Ru(0001), with a quarter layer of O in hcp hollows (2×2), recoil ejection of O from the surface, kick along the outward normal to the O atom, which has 3 O-Ru bonds to the surface and is outermost, 1.01 nm² cell at 0 K by r²SCAN → mean length of its O-Ru bonds to the surface (before the kick) 2.00 Å, Bader charge of the kicked O (before the kick) -0.87 e, mean Bader charge of the Ru bonded to it (before the kick) 0.22 e